First-principles data

rhombohedral Ce5Am3N8 (R-3m)
functional: r2SCAN
net spin moment: 0.0 Bohr magnetons per atom